Computed values

crystal	system	method	remark	result
initially bare rutile SnO2(110), after replacing 7.0 O per nm² by S	1.29 nm^2 surface supercell	RPBE//r²SCAN+rVV10	sensitive to the slab's thickness	shift of the vacuum level from the unmodified surface (against the potential deep in the slab) -0.43 eV
intermediate 3 for the H3PO4-mediated scission of the Si–N bond in Si(NH2)2(OH)–NHSiH3 (model cluster for SiNₓ) in water	no further explicit waters, etchant at 1 mol/L, associative path; at this point: adduct	B3LYP-D4/C-PCM	-	Si-N distance (bond to the leaving group) 1.958 Å
dissociation of Ru(CH2C(CH)CH2)(CO)3* into Ru(CO)3* and CH2C(CH)CH2* on Al/Ru-terminated RuAl(110)	-	harmonic transition-state theory on optB88-vdW//rev-vdW-DF2	the same calculation in rev-vdW-DF2 missed its lab check on barriers; a ligand is bound by another atom than usual; the barrier may be far too high, as the path may not begin at the reactant's lowest pose	log10 of the forward rate constant in s⁻¹ (200 °C) 6.0; log10 of the forward rate constant in s⁻¹ (300 °C) 7.2; log10 of the forward rate constant in s⁻¹ (400 °C) 8.1
monoclinic Ga2O3	V_O-Ti_Ga complex, Ga site: 6-fold O coordination, mean distance 2.00 Å, O site: 3-fold Ga coordination, mean distance 1.87 Å, net moment 1 μB (q = +2) and 0 μB (q = +1), metastable geometry for q = +2	HISS	one charge is never the lowest (negative U); the pair isn't bound at some charges	mass-weighted displacement ΔQ between the charge states (+2/+1) 3.70 amu^½ Å; largest displacement of an atom between the charge states (+2/+1) 0.27 Å